Computed values

Crystal	Space group	Theory	Remark	E_f [eV/atom]
Sb3Al3P5As	P3m1	DFT-PBEsol	-	-0.05
ScYAl2O6	R3	DFT (LDA)	doubtful: it includes the strain energy of another functional's geometry	-3.64